Calculated properties

RS-DDH predicts that RbMgSbI6 [P312] (at 4 GPa) has a calculated minimum direct band gap of 3.252 eV.

HSEsol gives L12 PtNi3 [Pm-3m, no. 221] ((110) biaxial strain, ε = +2%) (remark: doubtful: the cells may be in different spin or electronic states, so their differences needn't come from the stated change) a magnetic moment per atom of 0.80 μB/atom. In experiments on unstrained PtNi3 (Cu3Au type (L1_2), ordered, Pm-3m), the saturation moment per atom is 0.38 μB (annealed, ordered; extrapolated to 0 K).

r2SCAN+D3(BJ) predicts that orthorhombic AgHg2GaSe2S2 [Fmm2, no. 42] has a ΔH_f of -0.42 eV per atom.

PET-OMat-S+D3(BJ) (machine-learned potential) gives orthorhombic Ga3AsSb2 [Pmm2, no. 25] a ΔH_f of -0.14 eV per atom.

r2SCAN meta-GGA predicts that orthorhombic Ba2CdO3 [Immm, no. 71] has a ΔH_f of -2.23 eV per atom.

r2SCAN meta-GGA predicts that VPtAl2 [P4/mmm] has an in-plane ρλ product of 11.54 10⁻¹⁶ Ω m² and a bulk resistivity × MFP, c direction of 11.48 10⁻¹⁶ Ω m².

HSE06 hybrid DFT predicts that hexagonal CdS [P63mc, no. 186] (external pressure of 3 GPa) has a calculated minimum direct band gap of 2.318 eV. Experiment gives CdS (cubic, F-43m) at ambient pressure a band gap of 2.5 eV (298 K).

HSE06 hybrid DFT predicts that monoclinic TaPt5 [C2/m, no. 12] has a mean density of states in a window of roughly ±0.2 eV centred on E_F of 0.429 states/eV per atom.

PET-OMAD-S (machine-learned potential) gives cubic PtAg3 [Pm-3m, no. 221] ((111) biaxial strain, ε = +2%) (remark: without LO-TO splitting) a highest Γ-point phonon frequency of 181 cm⁻¹.

HISS+SOC predicts that tetragonal Hg3SeTe2 [I-4m2, no. 119] (uniaxial strain ε = -0.75% along [100]) has a strain energy per atom of 0.315 meV atom⁻¹ and a uniaxial normal stress (compression negative) of -0.405 GPa.

MACE-MPA-0 (machine-learned potential) gives tetragonal Sc2HfAu [P4/mmm, no. 123] an incompressibility of 82 GPa.

PET-OMat-S (machine-learned potential) gives rhombohedral CaAuAl4Ge2 [R-3m, no. 166] an incompressibility of 70 GPa.